Computed values

InPd₂Mg [Fm3̄m, no. 225], using the TiPd₂In cell parameters; DFT-PBEsol; lowest optical phonon at the zone centre (negative if imaginary): 114.8 cm⁻¹